First-principles data

Q: What does r2SCAN give for a Zn atom (bonded to 4 O; to 5 O without the defect; 2.51 Å from the defect) at an O vacancy (charge +2; the missing O was bonded to 2 In, 1 Ga and 1 Zn; nearest metals In at 2.3 Å, In at 2.3 Å, Zn at 2.5 Å, Ga at 2.9 Å and In at 3.3 Å) in a-InGaZnO (In:Ga:Zn = 5:1:3) (remark: such values missed their lab check; a learned potential made the glass; the structure isn't a minimum in HSE06; includes a lasting rearrangement of the glass)?
A: The quadrupole coupling C_Q of ⁶⁷Zn is 44.2 MHz and the field-gradient asymmetry η is 0.52.